Calculations on the ligand transfer Cl* + H(Me2amd) → Me2amd* + HCl (Me2amd = N,N'-dimethylacetamidinate), which hands Me2amd to a top La atom (originally bonded to 8 Cl) on LaCl$_{3}$(10$\bar{1}$0) (1.96 nm² supercell) with RPBE//r2SCAN+rVV10 (remark: not checked against measurements) yield an initial-state adsorption energy E$_{ads}$ (negative values indicate binding) of -0.31 eV, an energy of reaction between the separated reactants and the separated products of 1.13 eV, a reaction energy from the separated reactants to the adsorbed products, before desorption of 1.23 eV and an energy of the desorbed gaseous product relative to its adsorbed state of -0.11 eV. With RPBE//r2SCAN+rVV10, we obtain for the reaction Ge-O-H* + InMe3 → Ge-O-InMe2* + CH4 (next cycle's ligand exchange; following O-H* + GeCl4 → O-GeCl3* + HCl and then O-GeCl3* + H2O → O-GeCl2(OH)* + HCl and then O-GeCl2(OH)* + H2O → O-GeCl(OH)2* + HCl and then O-GeCl(OH)2* + H2O → O-Ge(OH)3* + HCl; the grafted Ge is bonded to one O of the surface) on hydroxylated α-cristobalite SiO$_{2}$(101) (single silanols, 4.9 OH/nm²) (cell area 1.63 nm²) (remark: not checked against measurements) an initial-state adsorption energy ΔE$_{ads}$ (negative if energetically favourable) of 0.04 eV, a net energy change from isolated reactants to isolated products of -0.81 eV, a ΔE from infinitely separated reactants to infinitely separated products for the best of the sites tested of -1.16 eV, a reaction energy from isolated reactants to adsorbed products (before desorption) of -0.76 eV and an energy change on desorption of the product molecule (adsorbed → gas) of -0.05 eV. Calculations on the ligand transfer F* + AlH(CH3)2 → H* + AlF(CH3)2, which hands H to a top Al atom (originally bonded to 5 F) on 5-fold site of α-AlF$_{3}$(01$\bar{1}$2) (1.92 nm² supercell) with RPBE//r2SCAN+rVV10 (remark: not checked against measurements) yield an initial-state adsorption energy E$_{ads}$ (negative values indicate binding) of -1.50 eV, an energy of reaction between the separated reactants and the separated products of 0.07 eV, a reaction energy from the separated reactants to the adsorbed products, before desorption of -1.36 eV and an energy of the desorbed gaseous product relative to its adsorbed state of 1.43 eV. Calculations on the reaction Si-H* + AlH3(NMe3) → Si-AlH2(NMe3)* + H2 (ligand exchange on a hydrogen-ended surface) on Si(100)-(2×1), with one H on each dimer atom (1.18 nm² cell) with HSE06-D3(BJ)//r2SCAN+rVV10 with a CCSD(T) cluster correction (remark: not checked against measurements) yield an initial-state adsorption energy ΔE$_{ads}$ (negative if energetically favourable) of -0.49 eV, a net energy change from isolated reactants to isolated products of -0.59 eV and a reaction energy from isolated reactants to adsorbed products (before desorption) of -0.51 eV.